Within optB88-vdW, V<sub>8</sub>N (No. 136) is found to have a density of states within about 0.4 eV of the Fermi level of 1.053 states/eV per atom.

Within PBEsol, Cu6MoO8 (Pm-3) (-3.6% uniaxial strain along [110]) is found to have a density of states within about 0.4 eV of the Fermi level of 0.716 states/eV per atom, an energy relative to the unstrained cell of 1.698 meV/atom and a uniaxial stress, positive in tension of -1.310 GPa.

Ca<sub>2</sub>LaIn<sub>9</sub> (No. 123) was studied in r2SCAN+SOC, where its density of states within about 0.4 eV of the Fermi level equals 0.473 states/eV per atom.

Within r2SCAN, Mo2TiVO8 (Cmmm) (remark: not the ground state) is found to have a density of states within about 0.4 eV of the Fermi level of 0.313 states/eV per atom, a spin polarisation near the Fermi level of 48.29 % and a largest spin moment on one atom of 1.357 μB.

Within GAM, Nb<sub>2</sub>SnReSe<sub>8</sub> (No. 8) (+0.75% uniaxial strain along [010]) is found to have a density of states within about 0.4 eV of the Fermi level of 0.391 states/eV per atom.

hexagonal W3ReS8 (P-6m2, no. 187) (ε_biax = +1.5% in the (0001) plane, all other strains zero) was studied in rev-vdW-DF2, where its density of states within about 0.4 eV of the Fermi level equals 0.300 states/eV per atom, its energy relative to the unstrained cell equals 4.970 meV/atom and its mean in-plane stress, positive in tension equals 3.028 GPa.

ZrTa<sub>7</sub>C<sub>4</sub> (No. 6) was studied in vdW-DF2, where its density of states within about 0.4 eV of the Fermi level equals 0.499 states/eV per atom.

La<sub>6</sub>Bi<sub>3</sub>PSe<sub>2</sub> (No. 12) was studied in BEEF-vdW, where its density of states within about 0.4 eV of the Fermi level equals 0.482 states/eV per atom.

Ti<sub>8</sub>SnGeN<sub>4</sub>O<sub>2</sub> (No. 44) (-1.2% biaxial strain in the (001) plane) was studied in r2SCAN, where its density of states within about 0.4 eV of the Fermi level equals 0.489 states/eV per atom, its energy relative to the unstrained cell equals 4.156 meV/atom and its mean in-plane stress, positive in tension equals -4.851 GPa.

Within LDA, Ca3FeRuO8 (R3m) is found to have a density of states within about 0.4 eV of the Fermi level of 0.486 states/eV per atom, a spin polarisation near the Fermi level of 27.98 % and a largest spin moment on one atom of 2.813 μB.

Ti<sub>5</sub>Pb<sub>3</sub> (No. 193) was studied in LDA, where its density of states within about 0.4 eV of the Fermi level equals 1.107 states/eV per atom.

Within LAK, BeZrIrAl (No. 215) is found to have a density of states within about 0.4 eV of the Fermi level of 0.418 states/eV per atom and an energy relative to the F-43m order of 122.4 meV/atom.

Within PBEsol, Mg<sub>2</sub>ScPd<sub>9</sub> (No. 166) (on the lattice of Mg2ScNi9) is found to have a density of states within about 0.4 eV of the Fermi level of 0.498 states/eV per atom.

NiAg<sub>8</sub>In<sub>5</sub> (No. 38) (-0.5% biaxial strain in the (001) plane) was studied in PBEsol, where its density of states within about 0.4 eV of the Fermi level equals 0.333 states/eV per atom, its energy relative to the unstrained cell equals 0.342 meV/atom and its mean in-plane stress, positive in tension equals -0.699 GPa.

Within mBEEF, WMo<sub>4</sub>Si<sub>3</sub> (No. 140) (+2.25% shear strain between [100] and [001]) is found to have a density of states within about 0.4 eV of the Fermi level of 0.631 states/eV per atom.

Within r2SCAN, Mn<sub>2</sub>FeCo<sub>4</sub>Ni<sub>5</sub> (No. 25) is found to have a density of states within about 0.4 eV of the Fermi level of 0.763 states/eV per atom, a spin polarisation near the Fermi level of -46.69 % and a largest spin moment on one atom of 3.455 μB.

Within HSE06, Hf<sub>2</sub>Ti<sub>2</sub>Cd<sub>2</sub>AlGa (No. 25) (on the lattice of Hf2Ti2In2AlGa) is found to have a density of states within about 0.4 eV of the Fermi level of 0.697 states/eV per atom.

Within LDA, MgPd<sub>2</sub>Zn (No. 123) (P4/mmm order with 67% unlike pairs) (remark: doubtful: the k-mesh, or the interpolation on it, may be too coarse) is found to have a density of states within about 0.4 eV of the Fermi level of 0.277 states/eV per atom.

Magnéli phase W<sub>10</sub>O<sub>29</sub> (+3.6% shear strain between [001] and [010]) was studied in r2SCAN+SOC, where its density of states within about 0.4 eV of the Fermi level equals 0.108 states/eV per atom.

Within r2SCAN, Mg2TeSe5 (C2/c) is found to have a density of states within about 0.4 eV of the Fermi level of 0.182 states/eV per atom.

Within PBEsol, Zr<sub>4</sub>V<sub>5</sub> (No. 139) (spins alternating (001) planes) is found to have a density of states within about 0.4 eV of the Fermi level of 1.531 states/eV per atom and an energy relative to the ferromagnetic start of -0.16 meV per V atom.

Experimentally, MnAl (τ, P4/mmm) has an ordered moment of 1.94 μB (for Mn). manganese aluminum (MnAl) (No. 221) (spins tetrahedral) was studied in r2SCAN, where its density of states within about 0.4 eV of the Fermi level equals 0.465 states/eV per atom and its largest spin moment on one atom equals 3.269 μB.

CoPt2Ni8 (C2/m) was studied in LDA, where its density of states within about 0.4 eV of the Fermi level equals 1.498 states/eV per atom, its spin polarisation near the Fermi level equals -49.09 % and its largest spin moment on one atom equals 1.771 μB.

Within LDA, Ni<sub>4</sub>Au<sub>2</sub>CuAgPb<sub>8</sub> (No. 12) is found to have a density of states within about 0.4 eV of the Fermi level of 0.566 states/eV per atom.